[r2SCAN with HSE06 band edges] rutile MgF2 in #136, interstitial Ru (remark: a lower state may be missing; an unsure finite-size correction; such peaks were too low in GaN): emission peak if radiative (hole capture at charge +1) = 2.57 eV
[r2SCAN] S-substituted polar orthorhombic Hf0.5Zr0.5O2 (Pca2_1) with S on 1.56% of the anion sites, unstressed, disorder represented by a single Hf16Zr16O63S quasirandom cell (remark: not checked against measurements): mean optical permittivity = 4.98
[PBEsol on HSE06 geometries] HfO2 in Pca21, Ti on Hf's site next to interstitial O, charge +1, spin 1/2, about C1 symmetry, nucleus: O with 1 O at 1.31 Å, 1 Ti at 2.16 Å and 1 Hf at 2.22 Å, part of the defect and with the most spin (remark: this charge is never the stable one; the electron may be partly the host's own): isotropic ¹⁷O hyperfine coupling a = -18.9 MHz, axial ¹⁷O hyperfine coupling b (A∥ = a + 2b) = -72.5 MHz, net spin on the atom (in its Voronoi cell) = 0.415 electrons
[rev-vdW-DF2] bare tetragonal W2N(001), of the β-Mo2N type, ordered monolayer of the amine C4H11N (R-NH2 → RNH2*, R = butyl), 5.46 molecules per nm², 1 per cell (remark: this kind of calculation missed its lab check): monolayer thickness (from the uncoated surface's top atom to the molecules', not counting H) = 6.8 Å